crystal & symmetry & system & method & mean nearest-neighbor Al–Se bond distance [Å] & mean nearest-neighbor In–Se bond distance [Å] \\
\hline
CuAl₀.₆₂₅In₀.₃₇₅Se₂ & I-42d & random solid solution & r2SCAN meta-GGA & 2.42 & 2.60 \\